Calculated properties

B19 IrW, (100) surface by DFT-r2SCAN -> surface energy σ 2.8 J m-2
La<sub>3</sub>As<sub>4</sub> [I4/mmm] by r²SCAN+rVV10 -> volume 29 Å^3/atom
WNb<sub>4</sub>Ta<sub>18</sub>CrS<sub>16</sub> [Pm] by r²SCAN+rVV10 -> E<sub>f</sub> -0.8 eV atom⁻¹
Fe<sub>6</sub>Ta<sub>2</sub>C [I4/mmm] by DFT-r2SCAN -> K<sub>0</sub> 198 GPa
PtNi<sub>10</sub>Co<sub>12</sub>B<sub>6</sub> [Fm-3m] by DFT-r2SCAN -> E<sub>f</sub> -0.1 eV atom⁻¹
Ca2Cu3Mn3Ti2Tc6O24 [P2] by r²SCAN+U -> maximum on-site magnetic moment 4.33 Bohr magnetons, saturation magnetization 0.22 T, energy of the lowest non-ferromagnetic order relative to the ferromagnetic state -132 meV per magnetic atom
CdNa<sub>4</sub>OF<sub>4</sub> [P4/mmm] by DFT-HSE06 -> calculated minimum direct energy gap 3.93 eV, calculated electronic band gap E<sub>g</sub> with SOC included 1.82 eV
Pd<sub>7</sub>Co<sub>2</sub>Te<sub>6</sub> [C2] by DFT-r2SCAN -> E<sub>f</sub> -0.3 eV atom⁻¹
B₁₂C₂Tm (101) [No. 74] by DFT-r2SCAN -> workfunction 4.2 eV
CrAg<sub>2</sub>Si [P4mm] by DFT-r2SCAN -> density 8.33 g/cm^3, signed distance to the hull of all other phases (positive above) 48 meV per atom, E<sub>coh</sub> 3.54 eV atom⁻¹, total density of states (TDOS) at E<sub>F</sub> 0.21 per eV per atom
Ag2CdSiS4 [I-42m] by r²SCAN+rVV10 -> E<sub>f</sub> -0.5 eV atom⁻¹
β-B<sub>2</sub>O<sub>3</sub> [Cmc2<sub>1</sub>], compare: structure by PBEsol against the same structure relaxed again -> PBEsol energy above the lower-energy polymorph reported for this attempt -33 meV per atom
Ir<sub>3</sub>Ca [P3m1] by DFT-r2SCAN -> volume 17 Å^3/atom
Ga<sub>3</sub>Cr<sub>2</sub>Si [C2/m] by DFT-r2SCAN -> magnetic moment per atom 0.2 μ_B/atom
NiGeF<sub>7</sub> [I4/m] by r²SCAN+U+rVV10 -> E<sub>f</sub> -2.2 eV atom⁻¹
Fe<sub>5</sub>Cu<sub>2</sub>Ag<sub>2</sub>NaSe<sub>10</sub> [P222] by DFT-HSE06 -> calculated band gap E<sub>g</sub> 1.6 eV
CoNi3Be4 [I4/mmm] by DFT-r2SCAN -> density 6.55 g/cm^3, signed distance to the hull of all other phases (positive above) -3 meV per atom, E<sub>coh</sub> 4.66 eV atom⁻¹, total density of states (TDOS) at E<sub>F</sub> 0.17 per eV per atom
InCu<sub>6</sub> [R-3] by DFT-r2SCAN -> density 9.18 g/cm^3, signed distance to the hull of all other phases (positive above) 37 meV per atom, E<sub>coh</sub> 3.66 eV atom⁻¹, total density of states (TDOS) at E<sub>F</sub> 0.28 per eV per atom
WTaAlO<sub>7</sub> [P-1] by r²SCAN+rVV10 -> density 6.72 g/cm^3, signed distance to the hull of all other phases (positive above) 110 meV per atom, E<sub>coh</sub> 6.82 eV atom⁻¹
Ga<sub>4</sub>PdMn [I4/mmm], double counting: fixed, bands: pbesol, kelvin: 600 by PBEsol+DMFT at 600 K with a fixed double counting, paramagnetic -> calculated paramagnetic-phase band gap from dynamical mean-field theory 0.0 eV, ratio of the DMFT effective mass to the band mass 1.50, linear specific-heat coefficient γ (DMFT, per f.u.) 8.8 mJ/(mol K²), largest long-lived local moment along one axis in paramagnetic DMFT 0.68 Bohr magnetons, largest instantaneous local magnetic moment along one axis from DMFT 2.17 Bohr magnetons
Ti<sub>11</sub>BiN<sub>11</sub> [I4/mmm] by DFT-r2SCAN -> E<sub>f</sub> -1.8 eV atom⁻¹
RuIrO3 [Pm] by DFT-r2SCAN -> E<sub>f</sub> -0.9 eV atom⁻¹
Al<sub>2</sub>ZnSrS<sub>5</sub> [C2/m] by DFT-r2SCAN -> volume 24 Å^3/atom
Ga<sub>2</sub>CoCr<sub>3</sub> [P4/mmm] by BEEF-vdW -> volume 13 Å^3/atom